First-principles data

compound & case & method & gain in potential energy (at 8.46 fs) [eV] & gain in potential energy (at 18.2 fs) [eV] & gain in potential energy (at 29.19 fs) [eV] & gain in potential energy (at 47.46 fs) [eV] & gain in potential energy (at 83.46 fs) [eV] & gain in potential energy (at 141.5 fs) [eV] \\
\hline
Si(100)-(2×1), with one H on each dimer atom, then modified (added HCl: 1.7 per nm²) & recoil ejection of SiH2 from the surface, kick along the outward normal to the group SiH2 as a whole, which has 2 Si-Si bonds to the surface and whose Si lies 1.82 Å below the highest atom, 1.18 nm² cell at 0 K, one trajectory after a recoil of 6.457 eV & r2SCAN molecular dynamics & 0.92 & 2.55 & 3.94 & 5.34 & 5.40 & 5.08 \\